Crystal & Space group & Theory & Incompressibility [GPa] \\
\hline
TiPdZnIn & F-43m & PET-OMat-S (machine-learned potential) & 114 \\